First-principles data

Na2Li2NpO5 (Cm) / MACE-MPA-0 (machine-learned potential) / enthalpy of formation -2.4 eV per atom
PtTaNbS4Se2 (Cm) / rVV10 / enthalpy of formation -0.9 eV per atom
Hg2AlGa3Se4 (Cm) / PET-MAD-S 1.6 (machine-learned potential) / enthalpy of formation -0.6 eV per atom
rhombohedral KO3I / r2SCAN (remark: doubtful) / enthalpy of formation -1.1 eV per atom; vs measured: KO3I (monoclinic): formation enthalpy = -1.054 eV/atom (298 K)
CaZnP (C2/m) / HSE06 (remark: doubtful: it includes the strain energy of another functional's geometry) / enthalpy of formation -0.8 eV per atom
Sn2SiGe2 (C2/m) / PET-OMAD-S (machine-learned potential) / enthalpy of formation 0.1 eV per atom
NaLiMnBr2Cl2 (Pm) / r2SCAN / enthalpy of formation -1.8 eV per atom
WMo2ReS8 (Cm) / optB88-vdW (remark: doubtful: it includes the strain energy of another functional's geometry) / enthalpy of formation -0.9 eV per atom
TaNiSi (R-3m) / PBEsol / enthalpy of formation -0.2 eV per atom
TaNiGe (Pnma) / SevenNet-0 (machine-learned potential) / enthalpy of formation -0.5 eV per atom
LaYPt4Ni6 (Immm) / r2SCAN / enthalpy of formation -0.5 eV per atom
MgAu2Bi (P4/mmm) / BEEF-vdW (remark: doubtful: it includes the strain energy of another functional's geometry) / enthalpy of formation -0.3 eV per atom
Mo3Co5 (Cmmm) / SCAN+rVV10 (remark: doubtful: it includes the strain energy of another functional's geometry) / enthalpy of formation 0.2 eV per atom
Sc8Bi3SbS4 (Fmm2) / PBEsol / enthalpy of formation -1.3 eV per atom
Co4AgSe8 (F-43m) / HSE06 (remark: doubtful: it includes the strain energy of another functional's geometry) / enthalpy of formation -0.3 eV per atom
Zr4Se3Te5 (Pm) / rVV10 / enthalpy of formation -1.0 eV per atom